Crystal	System	Functional	Remark	Result
Fe-doped monoclinic ZrO2 (P21/c) with Fe on 18.8% of cation sites and charge-compensating vacancies on 4.69% of O sites	unstressed, disorder represented by a single Zr26Fe6O61 quasirandom cell	HSE06 hybrid DFT	not checked against measurements; an electronic state is unsure	min(a_pc, b_pc, c_pc) 5.138 angstrom; intermediate pseudocubic lattice constant 5.142 angstrom; longest pseudocubic lattice parameter 5.303 angstrom
layered hexagonal AlN doped with 41.7 cat% Sc, held flat	film constrained in plane to the (0001) net of the wurtzite phase, equibiaxial strain +3%, alloy modeled by one Al28Sc20N48 SQS	HSE06 on r²SCAN+rVV10 geometries	this method missed its lab check	computed band gap (counting any defect levels) 2.39 eV